Simulation summary

| compound | symmetry | case | method | remark | Cu 2p core-electron binding energy shift (ΔCEBE) relative to the pristine lattice [eV] |
|---|---|---|---|---|---|
| Cu$_{2}$O (cuprous oxide) | Pn$\bar{3}$m, No. 224 | defect pair of Cu-site Zn and O-site Cl, charge 0, atom: Cu with 1 O at 1.93 Å, 1 Zn at 2.36 Å, 2 Cu at 2.47 to 2.58 Å and 1 Cl at 2.51 Å, 1.7 Å from the defect | HSE06 ΔSCF on r2SCAN geometries | such values missed their lab check, which had only other elements | -0.15 |